Simulation summary

With PBE+D3(BJ), we obtain for P substituting for Se (next to 3 W) in TaWSe4 (space group P-6m2) (1 in 16) an energy of substitution of 1.2 eV.

With GGA-PBE, we obtain for Ge incorporated on the Ga sublattice in zinc blende gallium nitride (space group F4̄3m, #216) (substituted fraction x = 1/27) (remark: doubtful) an energy of substitution of 1.7 eV.

Calculations on N incorporated on the O sublattice (site 2 of 4) in lithium orthosilicate (space group P1̄, #2) (substituted fraction x = 1/16) with SevenNet-l3i5 (machine-learned potential) yield an energy of substitution of 5.6 eV.

With GGA-PBEsol, we obtain for N incorporated on the O sublattice (site 3 of 6) in ordered Al₁.₅Ga₀.₅O₃ (space group Cm, #8) (substituted fraction x = 1/24) an energy of substitution of 5.6 eV.

Calculations on Ba incorporated on the Sr sublattice in cubic perovskite strontium titanate (substituted fraction x = 1/8) with RPBE (remark: doubtful: it includes the strain energy of another functional's geometry) yield an energy of substitution of 0.5 eV.

Calculations on Cl substituting for Se (site 6 of 7) in Ta2W2Se7Te (space group P1) (1 in 14) with PBE+D3(BJ) yield an energy of substitution of -0.5 eV.

With PET-OMat-S (machine-learned potential), we obtain for Al incorporated on the Ni sublattice in Fe₂CoNi₂ (space group I4/mmm, #139) (substituted fraction x = 1/10) an energy of substitution of -1.1 eV.

With AM05, we obtain for Ga substituting for Si in willemite-II Si3N4 (space group I-43d) (1 in 12) (remark: doubtful: it includes the strain energy of another functional's geometry) an energy of substitution of 3.0 eV.